Compound; Symmetry; Method; Result; measured
orthorhombic Ag8GeTe6; Pmn21; HSE06 hybrid DFT; "computed smallest valence-to-conduction band separation at the same k-point 0.71 eV; computed fundamental gap including spin–orbit effects 0.58 eV; computed direct gap Eg,dir with spin-orbit coupling included 0.58 eV"; Ag8GeTe6 (F-43m): optical gap 0.43 eV (293 K, absorption edge)
cristobalite-like boron orthophosphate; -; GW (G0W0 from r2SCAN); "computed smallest valence-to-conduction band separation at the same k-point 11.52 eV; Z_VBM 0.83; QP weight at the CBM 0.88"; -
monoclinic sodium biselenate; P21/c; GW (G0W0 from r2SCAN); "computed smallest valence-to-conduction band separation at the same k-point 7.74 eV; Z_VBM 0.79; QP weight at the CBM 0.85; computed fundamental gap including spin–orbit effects 7.72 eV; computed direct gap Eg,dir with spin-orbit coupling included 7.75 eV"; -
Li3U3VSe8; R-3m; HSE06 hybrid DFT; computed smallest valence-to-conduction band separation at the same k-point 0.81 eV; -
orthorhombic Na5FeO4; Pbca; HSE06 hybrid DFT; computed smallest valence-to-conduction band separation at the same k-point 3.46 eV; -
rhombohedral C2H30MgO18S2; R-3; HSE06 hybrid DFT; "computed smallest valence-to-conduction band separation at the same k-point 7.26 eV; computed fundamental gap including spin–orbit effects 7.25 eV"; -
cubic Cs2LiSbCl6; Fm-3m; HSE06 hybrid DFT; "computed smallest valence-to-conduction band separation at the same k-point 4.15 eV; computed fundamental gap including spin–orbit effects 3.53 eV; computed direct gap Eg,dir with spin-orbit coupling included 4.07 eV"; -
Na3AcS3; R-3; HSE06 hybrid DFT; "computed smallest valence-to-conduction band separation at the same k-point 4.00 eV; computed fundamental gap including spin–orbit effects 3.97 eV; computed direct gap Eg,dir with spin-orbit coupling included 3.97 eV"; -
rhombohedral SrCdBiI; R-3m; r2SCAN+rVV10; "computed smallest valence-to-conduction band separation at the same k-point 0.20 eV; computed fundamental gap including spin–orbit effects 0.00 eV"; -
monoclinic AlPoBr; P21/c; HSE06 hybrid DFT; "computed smallest valence-to-conduction band separation at the same k-point 3.06 eV; computed fundamental gap including spin–orbit effects 2.44 eV; computed direct gap Eg,dir with spin-orbit coupling included 2.47 eV"; -
triclinic C16H18ClNO3; P-1; r2SCAN+rVV10; computed smallest valence-to-conduction band separation at the same k-point 1.64 eV; -
rhombohedral YAgOS; R-3m; HSE06 hybrid DFT; "computed smallest valence-to-conduction band separation at the same k-point 2.08 eV; computed fundamental gap including spin–orbit effects 2.05 eV"; -